Simulation summary

With GGA-PBEsol, we obtain for ordered In0.625Ga0.125Al0.25As (Pm, No. 6) a formation energy referenced to the Pm phases of Ga3AlAs4 and In3AlAs4 of 2.481 meV atom⁻¹.